| Compound | Space group | Case | Functional | Atomic volume [Å³ per atom] |
|---|---|---|---|---|
| orthorhombic Co3 Cu2 Ni1 | Amm2 | - | MACE-MPA-0 (machine-learned potential) | 11.3 |
| orthorhombic Ru7 Ti2 | Fmmm | +0.5% uniaxial strain along [001] | HSE12s | 14.2 |